According to PET-OMat-S (machine-learned potential), chromium(II) hydride (CrH₂) (Fm3̄m, no. 225) (remark: not the ground state) has an energy of formation of 0.03 eV per atom. According to SevenNet-0 (machine-learned potential), ordered MgSn₀.₅Si₀.₅O₃ (R3, no. 146) has a lowest optical phonon at the zone centre (negative if imaginary) of 184.5 cm⁻¹.